First-principles data

substitutional nitrogen (N_O) with additional hydrogen near the a-HfO2/a-In2O3 heterointerface, 5.5 Å into the amorphous In2O3 from interface 1 | DFT (r2SCAN) (remark: one site in one model; one charge is only metastable; the passivant doesn't stay bonded at the defect; a nearby site is lower; a lower state of another sort isn't counted; includes a wider rearrangement of the stack; an unsure charge correction; the same calculation in HSE06 missed its lab check) | thermodynamic charge-state transition energy (+6/+5) measured from the valence band top of amorphous In2O3: 2.93 eV | thermodynamic charge-state transition energy (+5/+4) measured from the valence band top of amorphous In2O3: 2.16 eV